Calculated properties

CaCu₄As₂ (P4₂/mnm) by r²SCAN → average Bader volume of Ca 12.8 Å³, average Bader volume of Cu 13.0 Å³, average Bader volume of As 21.6 Å³
TiTaTe4 (P-3m1) by r²SCAN+rVV10 → average Bader volume of Ti 10.8 Å³, average Bader volume of Ta 15.9 Å³, average Bader volume of Te 34.3 Å³
C₂₄H₂₈Nd₂O₂₆ (P1̄) by r²SCAN+rVV10 → average Bader volume of Nd 15.8 Å³, average Bader volume of H 2.7 Å³, average Bader volume of C 7.9 Å³, average Bader volume of O 16.4 Å³
Yb₂LuBiO₆ (P2₁/c) by r²SCAN → average Bader volume of Yb 13.1 Å³, average Bader volume of Lu 11.7 Å³, average Bader volume of Bi 17.8 Å³, average Bader volume of O 14.3 Å³
Y₆Bi₃SbSe₂ (C2/m) by r²SCAN+rVV10 → average Bader volume of Y 16.9 Å³, average Bader volume of Bi 42.6 Å³, average Bader volume of Sb 41.7 Å³, average Bader volume of Se 34.4 Å³
CuBe₂Cl₆ (C2/c) by r²SCAN+U+rVV10 → average Bader volume of Cu 11.1 Å³, average Bader volume of Be 1.8 Å³, average Bader volume of Cl 29.2 Å³
Rb₂Bi₂PaS₆ (C2/m) by r²SCAN+rVV10 → average Bader volume of Rb 28.7 Å³, average Bader volume of Bi 22.1 Å³, average Bader volume of Pa 20.5 Å³, average Bader volume of S 33.2 Å³
C₁₃H₁₁Cl₂N₃O₃ (P2₁) by r²SCAN+rVV10 → average Bader volume of C 9.3 Å³, average Bader volume of H 4.6 Å³, average Bader volume of O 18.3 Å³, average Bader volume of N 13.4 Å³, average Bader volume of Cl 28.3 Å³
LaGa₂Al₄ (Cmmm) by r²SCAN → average Bader volume of La 23.1 Å³, average Bader volume of Ga 25.2 Å³, average Bader volume of Al 15.2 Å³
CsKZnH₄ (Cmcm) by r²SCAN → average Bader volume of Cs 41.3 Å³, average Bader volume of K 24.1 Å³, average Bader volume of Zn 17.7 Å³, average Bader volume of H 15.0 Å³
Mo₃Cr (Fm3̄m) by r²SCAN → average Bader volume of Mo 15.8 Å³, average Bader volume of Cr 11.6 Å³
V₄W₂Al₃ (P1̄) by r²SCAN → average Bader volume of V 12.7 Å³, average Bader volume of W 20.7 Å³, average Bader volume of Al 12.7 Å³
NaRe₂O₂F₆ (C2/m) by r²SCAN → average Bader volume of Na 8.4 Å³, average Bader volume of Re 10.3 Å³, average Bader volume of O 13.1 Å³, average Bader volume of F 15.5 Å³
BaBi(PO₄)₂ (P3̄) by r²SCAN → average Bader volume of Ba 24.7 Å³, average Bader volume of Bi 15.7 Å³, average Bader volume of P 2.9 Å³, average Bader volume of O 16.2 Å³
NaCd₂F₅ (Cmcm) by r²SCAN → average Bader volume of Na 8.4 Å³, average Bader volume of Cd 15.3 Å³, average Bader volume of F 16.4 Å³
ordered Cs₀.₅K₀.₅GaI₄ (R3̄) by r²SCAN+rVV10 → average Bader volume of Cs 42.5 Å³, average Bader volume of K 23.3 Å³, average Bader volume of Ga 15.3 Å³, average Bader volume of I 53.4 Å³